Computed values

Ir(CO)$_{2}$ adsorbate on the Al/Ir-terminated IrAl(110) facet by r²SCAN+rVV10//rev-vdW-DF2 (remark: the same calculation in rev-vdW-DF2 missed its lab check) -> energy of formation from Ir(s), CH$_{4}$(g), H$_{2}$O(g) and H$_{2}$(g) 2.99 eV